First-principles data

Q: What does LAK on r²SCAN geometries give for an In atom (neighbours O at 2.09, 2.10, 2.14 and 2.45 Å; H at 1.79 Å; nearest metal Ga at 3.14 Å; 1.79 Å from the defect) at interstitial H (charge -1; as H on metal; nearest metals In at 1.8 Å, Zn at 2.0 Å, Ga at 2.9 Å, Ga at 3.0 Å and Ga at 3.2 Å) in amorphous InGaZnO4 (remark: such values missed their lab check, which had only other elements; a learned potential made the glass; usually not the lowest form at this charge; includes a lasting rearrangement of the glass)?
A: The indium-115 quadrupolar coupling C_Q is -284 MHz and the electric-field-gradient (EFG) asymmetry η is 0.47.